Q: What does r2SCAN with semicore states give for an In atom (bonded to 5 O at 2.02 to 2.40 Å) in low-density amorphous structure of InGaZnO4 at 4.75 grams per cubic centimetre (non-defective cell, melt-quench realization 7) (remark: such values missed their lab check, which had only other elements; a learned potential made the glass)?
A: The ¹¹⁵In quadrupolar coupling constant C_Q is 234 MHz.